H2O adsorbed on a free monolayer of h-BN, coverage 0.74 per nm², intact | RPA+rSE@PBEsol//r²SCAN+rVV10 (remark: not checked against measurements) | E_slab+ads − E_slab − E_ads,free: -0.12 eV
atomic H adsorbed on Si(100)-(2×1), with one OH and one H on each dimer, and every OH on the same side of the row, coverage 0.85 per nm² | ωB97M-V//r²SCAN+rVV10 (remark: not checked against measurements; a bond of the surface opens) | E_slab+ads − E_slab − E_ads,free: -1.25 eV | adsorption energy E_ads, with ½ E(H₂) as the adsorbate reference: 1.11 eV
CH₃CCH/Rh(211) | r²SCAN+rVV10//rev-vdW-DF2 (remark: the same calculation in rev-vdW-DF2 missed its lab check; the slab's lower magnetic state isn't used) | chemisorption or physisorption energy (negative if bound): -3.47 eV | ΔE_f [CH₄(g)/H₂(g) reference]: 1.84 eV
benzene adsorbed on TiN(111), with a full layer of O in the places of the next N, associative (non-dissociative) adsorption at 1.08 nm⁻² | r²SCAN+rVV10 (remark: not checked against measurements; an idealized termination) | E_slab+ads − E_slab − E_ads,free: -0.53 eV
SiH₂ on clean CoSi₂(111) with a Si-Co-Si trilayer termination, associative (non-dissociative) adsorption at 0.91 nm⁻² | rev-vdW-DF2 (remark: not checked against measurements) | E_slab+ads − E_slab − E_ads,free: -3.48 eV
hydroxylated α-Al₂O₃(0001) (15.3 bridging OH per nm²) with adsorbed XeF₂, associative (non-dissociative) adsorption at 0.73 nm⁻² | RPBE-D3//r²SCAN+rVV10 (remark: not checked against measurements) | E_slab+ads − E_slab − E_ads,free: -0.49 eV
Hf(NEt2)4 adsorbed on hydroxylated monoclinic HfO2(-111), with 2.3 terminal OH and 2.3 bridging OH per nm², associative (non-dissociative) adsorption at 0.57 nm⁻² | rev-vdW-DF2//r²SCAN+rVV10 (remark: not checked against measurements; at best metastable, as a reacted form is lower in r2SCAN+rVV10) | E_slab+ads − E_slab − E_ads,free: -1.23 eV
NH₃ on the Si-terminated IrSi(011) surface (axes b < a < c) | r²SCAN+rVV10//rev-vdW-DF2 (remark: the same calculation in rev-vdW-DF2 missed its lab check) | chemisorption or physisorption energy (negative if bound): -1.49 eV
SiMe3F adsorbed on bare C54-TiSi2(001), associative (non-dissociative) adsorption at 0.64 nm⁻² | rev-vdW-DF2 (remark: not checked against measurements; the thin slab distorts; the surface is metastable, as it has a lower form; at best metastable, as a reacted form is lower in r2SCAN+rVV10) | E_slab+ads − E_slab − E_ads,free: -0.87 eV
NEt3 adsorbed on Ru(0001), with a full layer of H in fcc hollows, associative (non-dissociative) adsorption at 0.99 nm⁻² | rev-vdW-DF2 (remark: not checked against measurements; at best metastable, as a reacted form is lower in r2SCAN+rVV10) | E_slab+ads − E_slab − E_ads,free: -0.57 eV
Hf(NEt2)4 adsorbed on amorphous SiO2 with 4.1 F per nm², associative (non-dissociative) adsorption at 0.69 nm⁻² | r²SCAN+rVV10 (remark: not checked against measurements; one small patch, and a learned potential made the glass; the surface is metastable, as it has a lower form) | E_slab+ads − E_slab − E_ads,free: -1.35 eV
BF₃/Mo(111) | optB88-vdW//rev-vdW-DF2 (remark: the same calculation in rev-vdW-DF2 missed its lab check) | chemisorption or physisorption energy (negative if bound): -1.23 eV | formation energy referenced to gas-phase HF, BH₃ and H₂: -5.46 eV
CH2CO adsorbed on Ir(111) precovered with 7.8 CO per nm², 1.03 nm² cell | optB88-vdW//rev-vdW-DF2 (remark: the same calculation in rev-vdW-DF2 missed its lab check on clean surfaces; the layer rearranges into a higher form than its reference, and a lower one may exist) | chemisorption or physisorption energy (negative if bound): -1.10 eV | coverage-induced change in adsorption energy from the clean surface (positive if weaker): 0.65 eV
EtOH adsorbed on β-Si3N4(0001) with 6.0 F and 6.0 NH per nm², associative (non-dissociative) adsorption at 0.67 nm⁻² | HSE06-D3//r²SCAN+rVV10 (remark: not checked against measurements) | E_slab+ads − E_slab − E_ads,free: -0.54 eV
AlMe3 adsorbed on hydroxylated rutile SnO2(110), with 4.7 terminal OH and 4.7 bridging OH per nm², associative (non-dissociative) adsorption at 0.78 nm⁻² | ωB97M-V//r²SCAN+rVV10 (remark: not checked against measurements; depends on the slab's thickness; counts from the monomer, though the vapour can be largely dimers; at best metastable, as a reacted form is lower in r2SCAN+rVV10) | E_slab+ads − E_slab − E_ads,free: -1.31 eV
chd adsorbed on Al-terminated γ-TiAl(110), chd: 1,3-cyclohexadiene | rev-vdW-DF2 (remark: this method missed its lab check) | chemisorption or physisorption energy (negative if bound): -0.65 eV | ΔE_f [CH₄(g)/H₂(g) reference]: 5.90 eV